Calculated properties

crystal & system & functional & remark & nuclear quadrupole coupling constant C_Q of ¹⁷O [MHz] \\
\hline
am-InGaZnO4 & O atom (bonded to 1 In, 1 Ga and 1 Zn; 3.02 Å from the defect) at an O vacancy holding two H (charge +2; as one H on metal and a hydroxyl; the missing O was bonded to 2 Ga and 1 Zn; nearest metals Ga at 2.0 Å, Zn at 2.1 Å, Ga at 2.5 Å, Ga at 3.1 Å and In at 3.4 Å) & LAK on r2SCAN geometries & such values missed their lab check; a learned potential made the glass & 3.57 \\